Simulation summary

Compound, Symmetry, Case, Method, Remark, Result
CaAg6Ge2, "P4/mmm, no. 123", -, MACE-MPA-0 (machine-learned potential), -, volume 19.7 Å³ per atom
LiLaTe2, R-3m, -, hybrid DFT (HSE06), -, lowest optical phonon at the zone centre (negative if imaginary) 88.16 cm⁻¹
Ru2CoNiSi4, "Cmmm, no. 65", +1.5% biaxial strain parallel to (010), DFT (r2SCAN), -, longest distance from Ni to its first shell of neighbours 2.493 Å; strain normal to the (010) plane -1.950 %
CdTiGa2, "P4/mmm, no. 123", -, hybrid DFT (HSE06), without LO-TO splitting, top optical phonon 243 cm⁻¹
V2Ru, "I4/mmm, no. 139", -, PET-OMat-S (machine-learned potential), -, elastic constant C44 100.0 GPa; Poisson's ratio (Hill average) 0.296; longitudinal speed of sound in a polycrystal 6.571 km/s; transverse speed of sound in a polycrystal 3.536 km/s; elastic Debye temperature 494.6 K
Fe6Co, "R-3m, no. 166", -, BEEF-vdW, -, density of states within about 0.2 eV of the Fermi level 0.732 states/eV per atom; spin polarisation near the Fermi level 28.65 %; largest spin moment on one atom 2.500 μB
Ca4ZnO5, "I4, no. 79", -, hybrid DFT (HSE06), -, energy of formation -2.68 eV per atom
CoNiRu6, "Cmmm, no. 65", in the unit cell of CoNiCu6, DFT (r2SCAN), -, net moment 0.78 μB per atom
Ta4WCr3N4, "Amm2, no. 38", -, DFT (r2SCAN), -, density of states within about 0.4 eV of the Fermi level 0.312 states/eV per atom
Lu2Pt2In, P4/mbm, -, rMS-RPBEl, -, energy of formation -1.08 eV per atom
sodium aurate (NaAuO2), "Cmcm, no. 63", uniaxial strain ε = +2% along [010], HSE06@PBE, -, calculated smallest direct gap 3.438 eV
MgHg2Be2Te5, "R3m, no. 160", P = 4 GPa, DFT (r2SCAN), -, mean electron mass 0.14 electron masses
Nb5MnAu4, P4/mmm, -, optB86b-vdW, doubtful: it includes the strain energy of another functional's geometry, energy of formation -0.10 eV per atom
CaK2I4, C2/m, -, EV93, -, hole mass (harmonic mean over directions) 1.068 m_e
C8H5ClAs4, "P-1, no. 2", -, r2SCAN+D3(BJ), doubtful, mean electron mass 1.98 electron masses
CsAlS2, C2/c, -, DFT (r2SCAN), -, mean electron mass 0.34 electron masses
Ti2VTe4, "P-1, no. 2", +0.8% biaxial strain parallel to (001), DFT (r2SCAN), doubtful, volume 25.3 Å³ per atom
ZrFePt4, F-43m, -, DFT (r2SCAN), -, volume 16.8 Å³ per atom
Pb2CdSnS4, "Cmmm, no. 65", -, PET-MAD-S 1.6 (machine-learned potential), -, volume 24.7 Å³ per atom
NaPdAu3C6N6, "P312, no. 149", -, DFT (r2SCAN), -, density 5.110 g/cm³; mean distance to the nearest neighbour 1.455 Å; lattice constant a 6.335 Å; lattice constant c 8.196 Å; mean distance from the Na site to its 6 nearest neighbours 2.582 Å
AgNCO, "R3m, no. 160", -, optB88-vdW, -, lowest optical phonon at the zone centre (negative if imaginary) 52.13 cm⁻¹
TlNiInF6, "P312, no. 149", in the unit cell of TlNiGaF6, TPSS, -, net moment 0.22 μB per atom
MoW2S4Se2, "P-3m1, no. 164", -, rev-vdW-DF2, -, volume 18.6 Å³ per atom
ScNb2In3, Cmmm, -, PET-MAD-S 1.6 (machine-learned potential), -, shear modulus (Hill average) 37.88 GPa; Young's modulus (Hill average) 99.88 GPa; Poisson's ratio (Hill average) 0.319; longitudinal speed of sound in a polycrystal 4.262 km/s; transverse speed of sound in a polycrystal 2.200 km/s; elastic Debye temperature 268.6 K